DFT results

We ran MACE-MPA-0 (machine-learned potential) on Pt substituting for Co (11-fold site) in CuCo2Sn2 (space group P2/c) (1 in 12) and found that its substitution energy is -0.50 eV.

When a neutral aluminum antisite on the gallium site (Al_Ga) (site 1 of 3) in YGa6AlN8 (space group P-42m, No. 111) (32-atom supercell) is calculated with HSE, the calculated widest gap near the Fermi level is 3.125 eV and the calculated gap between filled and empty levels is 3.125 eV.